Computed values

## gallium monophosphide, H_i-V_Ga, charge 0, spin 1, about C3v symmetry, nucleus: P with 4 Ga at 2.36 to 2.37 Å, 3.9 Å from the atom with the most spin, mean of 3 alike
r2SCAN on HSE06 geometries results
remark: the isotropic part lacks core polarization
isotropic component of the phosphorus-31 hyperfine tensor: 12.8 MHz
³¹P anisotropic hyperfine coupling constant b (A∥ = a + 2b): 6.52 MHz

## zircon-type hafnium(IV) silicate, P_Si-B_Si, charge -1, spin 1/2, about C1 symmetry, nucleus: P with 4 O at 1.60 to 1.68 Å, part of the defect and with the most spin
DD-PBE0 on HSE06 geometries results
remark: this charge is never the stable one; the isotropic part lacks core polarization
isotropic component of the phosphorus-31 hyperfine tensor: 2955 MHz
³¹P anisotropic hyperfine coupling constant b (A∥ = a + 2b): 132 MHz

## zinc-blende InP (F-43m), Mg on In's site next to a vacancy of P, charge +1, spin 1/2, about C3v symmetry, nucleus: P with 4 In at 2.52 to 2.59 Å, 2.52 Å from the atom with the most spin, mean of 3 alike
HSE06 results
remark: this charge is never the stable one; the isotropic part lacks core polarization
isotropic component of the phosphorus-31 hyperfine tensor: 15.9 MHz
³¹P anisotropic hyperfine coupling constant b (A∥ = a + 2b): 9.37 MHz